Calculated properties

Cs2PbSnCl6 (cesium lead tin chloride) in P4/mmm, #123 by MACE-MPA-0 (machine-learned potential) → G_Hill 10.62 GPa, Hill-averaged Young's modulus 27.53 GPa, c11 48.68 GPa, c12 9.17 GPa, c13 9.69 GPa, c33 47.69 GPa
GeHfO8Sn2 in Pm, #6 by SevenNet-l3i5 (machine-learned potential) → G_Hill 42.68 GPa, Hill-averaged Young's modulus 117.2 GPa, Poisson's ratio (Hill) 0.372, longitudinal wave speed cL in a polycrystal 5.749 km/s, speed of sound (shear waves, polycrystal) 2.593 km/s, Debye characteristic temperature from elastic data 366.2 K